Simulation summary

| Crystal | Case | Method | Remark | Result |
|---|---|---|---|---|
| rearranged form of amorphous Si3N4 with F and NH | one impact of a neutral 35 eV Ar atom, incident along the normal, aimed at a point 0.1 Å from the highest Si atom, on a line that passes 0.69 Å from F 0.6 Å above the top and 0.10 Å from Si 0.8 Å below the top, slab at 0 K, depths below the host's highest atom, negative above it | r²SCAN molecular dynamics | one trajectory, not a mean; a learned potential made the glass | projectile depth position (t = 1 fs) -3.77 Å; projectile depth position (t = 6 fs) -3.12 Å; projectile depth position (t = 11 fs) -2.47 Å; projectile depth position (t = 16.5 fs) -1.83 Å; projectile depth position (t = 17.7 fs) -1.71 Å; projectile depth position (t = 23.9 fs) -1.23 Å |
| Si(111), with one H on each top Si atom, after 5.2 exchanges per nm² of H for F | one impact of a neutral 25 eV Ar atom, incident along the normal, on a line that passes 1.28 Å from F 1.6 Å above the top and 1.25 Å from Si 0.1 Å below the top, slab at 0 K, depths below the host's highest atom, negative above it | r²SCAN molecular dynamics | one trajectory, not a mean | projectile depth position (t = 32.6 fs) -1.43 Å; projectile depth position (t = 39.9 fs) -0.86 Å; projectile depth position (t = 87.9 fs) 1.50 Å; projectile depth position (t = 227.4 fs) 1.92 Å; projectile depth position (t = 336.9 fs) 0.83 Å; projectile depth position (t = 498.9 fs) 1.56 Å |
| bare Ru(0001) | one impact of a neutral 50 eV Ar atom, incident along the normal, aimed at a point 0.1 Å from the middle of the widest gap between the top atoms, on a line that passes 1.46 Å from Ru at the top and 1.58 Å from Ru at the top, slab at 0 K, depths below the host's highest atom, negative above it | r²SCAN molecular dynamics | one trajectory, not a mean | projectile depth position (t = 28.8 fs) -0.01 Å; projectile depth position (t = 38.7 fs) 0.68 Å; projectile depth position (t = 59.6 fs) 0.10 Å; projectile depth position (t = 87.7 fs) -1.21 Å; projectile depth position (t = 114 fs) -2.51 Å; projectile depth position (t = 140.1 fs) -3.81 Å |
| fluorinated (1̄11) surface of monoclinic HfO₂ with 18.3 fluorine atoms per square nanometer | one impact of a neutral 50 eV Xe atom, incident along the surface normal, aim point 0.1 Å from the topmost Hf, trajectory 0.54 Å from F (1.8 Å above the top) and 0.10 Å from a top Hf, T = 0 K, depth measured down from the topmost host atom (negative above) | r²SCAN molecular dynamics | one trajectory, not a mean | projectile depth position (t = 1.3 fs) -5.32 Å; projectile depth position (t = 8.9 fs) -4.67 Å; projectile depth position (t = 16.5 fs) -4.02 Å; projectile depth position (t = 24.3 fs) -3.37 Å; projectile depth position (t = 33.9 fs) -2.68 Å; projectile depth position (t = 44.3 fs) -2.05 Å |
| α-quartz SiO2(0001) with 9.7 geminal silanols per nm², after 9.7 exchanges per nm² of OH for F | one impact of a neutral 25 eV Ar atom, incident along the normal, on a line that passes 1.19 Å from F 1.3 Å above the top and 1.39 Å from Si at the top, slab at 0 K, depths below the host's highest atom, negative above it | r²SCAN molecular dynamics | one trajectory, not a mean | projectile depth position (t = 1.2 fs) -4.33 Å; projectile depth position (t = 7.1 fs) -3.68 Å; projectile depth position (t = 13.1 fs) -3.03 Å; projectile depth position (t = 19.3 fs) -2.39 Å; projectile depth position (t = 20.7 fs) -2.26 Å; projectile depth position (t = 26.5 fs) -1.77 Å |
| clean (100) surface of TiN | one impact of a neutral 25 eV Ar atom, normal incidence (polar angle 0°), impact parameter 0.1 Å to the highest atom (N), 0.10 Å to top N and 0.10 Å to Ti 2.2 Å below the top, slab temperature 0 K, depths below the host's topmost atom, negative above | r²SCAN molecular dynamics | one trajectory, not a mean | projectile depth position (t = 54.3 fs) -0.94 Å; projectile depth position (t = 70.4 fs) -1.53 Å; projectile depth position (t = 83.9 fs) -2.10 Å; projectile depth position (t = 97.6 fs) -2.69 Å; projectile depth position (t = 124 fs) -3.84 Å; projectile depth position (t = 138.6 fs) -4.48 Å |
| bare amorphous Al2O3 | one impact of a neutral 50 eV Ar atom, incident along the normal, on a line that passes 0.83 Å from O 1.5 Å below the top and 1.21 Å from Al 1.9 Å below the top, slab at 0 K, depths below the host's highest atom, negative above it | r²SCAN molecular dynamics | one trajectory, not a mean; a learned potential made the glass | projectile depth position (t = 0.8 fs) -1.77 Å; projectile depth position (t = 5 fs) -1.12 Å; projectile depth position (t = 9.2 fs) -0.48 Å; projectile depth position (t = 13.5 fs) 0.15 Å; projectile depth position (t = 17.1 fs) 0.60 Å; projectile depth position (t = 19.1 fs) 0.82 Å |
| Mo(110), with half a layer of O in threefold hollows (2×1) | one impact of a neutral 50 eV Ar atom, incident at 55° from the normal, on a line that passes 1.28 Å from O 1.1 Å above the top and 1.56 Å from Mo at the top, slab at 0 K, depths below the host's highest atom, negative above it | r²SCAN molecular dynamics | one trajectory, not a mean | projectile depth position (t = 26.8 fs) -2.17 Å; projectile depth position (t = 31.5 fs) -1.99 Å; projectile depth position (t = 50.7 fs) -1.70 Å; projectile depth position (t = 61.7 fs) -1.96 Å; projectile depth position (t = 80.2 fs) -3.00 Å; projectile depth position (t = 104 fs) -4.54 Å |